Calculated properties

Hf5 N6 Zr1 [P2/m], uniaxial [010] strain of +1% | r2SCAN | N(E) within ~0.4 eV of E$_{F}$: 0.294 states/eV per atom | energy difference ΔE with respect to the unstrained lattice: 1.277 meV/atom | σ$_{uniaxial}$ (tensile > 0): 3.615 GPa
ordered Hf$_{0.5}$Ti$_{0.5}$O$_{2}$ [P2$_{1}$] | PBEsol | mean atomic volume: 10 Å3/atom